According to PBEsol, the F adatom on the (111) surface of Cu in Fm-3m, No. 225 (unreconstructed, with the B step (close-packed, with a triangular microfacet), on the vicinal (332) surface with terraces 11.7 Å wide, one F per 7.6 Å of step, with F in the terrace's middle, in an hcp hollow, bonded to 3 Cu of the terrace) (remark: converged only to about 0.04 eV) has a work function minus that of the bare surface of 0.19 eV.